Simulation summary

Q: What does r²SCAN+rVV10 give for Cd_W in 2H-tungsten diselenide?
A: The distance from the Cd atom to its nearest neighbour, Se (charge +1) is 2.67 Å, the displacement of the Cd atom from the lattice site (charge +1) is 0.17 Å, the distance from the Cd atom to its nearest neighbour, Se (charge 0) is 2.68 Å and the displacement of the Cd atom from the lattice site (charge 0) is 0.18 Å.